Simulation summary

According to PET-MAD-S 1.6 (machine-learned potential), PtAgCu2 [Pmm2] has a bulk modulus B of 141 GPa.
According to MACE-MPA-0 (machine-learned potential), MnFePtNi [R3m] (remark: not the ground state) has a bulk modulus B of 133 GPa.
According to PBE, Si4GeC3 [P-43m] has a bulk modulus B of 152 GPa.
At the SevenNet-0 (machine-learned potential) level, SiGe5N8 [R-3m] shows a bulk modulus B of 231 GPa.
According to PET-OMat-S (machine-learned potential), GaAlPSb [R3m] has a bulk modulus B of 56 GPa.
According to MACE-MPA-0 (machine-learned potential), Au3CuSn4 [C2/m] has a bulk modulus B of 73 GPa.
At the PBE level, Ba4HfZrSn2O12 [I4/mmm] shows a bulk modulus B of 145 GPa.
According to PET-OMat-S (machine-learned potential), MoGeSi [I4mm] has a bulk modulus B of 175 GPa.